DFT results

crystal & case & functional & remark & ⁶⁷Zn Fermi contact coupling constant [MHz] & smallest-magnitude ⁶⁷Zn A-tensor principal component [MHz] & ⁶⁷Zn HFC tensor principal value of intermediate magnitude [MHz] & largest-magnitude ⁶⁷Zn A-tensor principal component [MHz] \\
\hline
Ga-Zn-O in the amorphous phase (Ga:Zn at. ratio 2:1) & Zn atom (neighbours O at 1.91, 1.94, 1.98 and 2.02 Å; nearest metal Zn at 2.94 Å; 4.19 Å from the defect) at an O vacancy (charge +1; the missing O was bonded to 2 Ga and 2 Zn; nearest metals Zn at 1.8 Å, Zn at 1.8 Å, Ga at 2.1 Å, Ga at 2.4 Å and Ga at 3.5 Å) & LAK on r2SCAN geometries & not checked against measurements; a learned potential made the glass; the isotropic part lacks core polarization; this form is never the stable one in HSE06 & 24.6 & 23.6 & 24.0 & 26.3 \\
low-density a-InGaZnO$_4$ (ρ = 5.24 g/cm³) & Zn atom (neighbours O at 1.94, 1.95, 1.96 and 2.07 Å; nearest metal Ga at 2.63 Å; 4.95 Å from the defect) at an O vacancy holding one H (charge 0; as H on metal; the missing O was bonded to 2 In and 1 Ga; nearest metals Ga at 2.0 Å, In at 2.3 Å, In at 2.9 Å, Ga at 3.0 Å and In at 3.5 Å) & r2SCAN & not checked against measurements; a learned potential made the glass; it may ionize in a larger cell; the isotropic part lacks core polarization; this form is never the stable one in HSE06 & 25.8 & 22.4 & 25.0 & 29.9 \\